Formula	Symmetry	Functional	Formation energy [eV per atom]
CaPdSn	Pnma	PBE	-0.8
Th$_{2}$GeO$_{6}$	Ccce	PBEsol	-3.2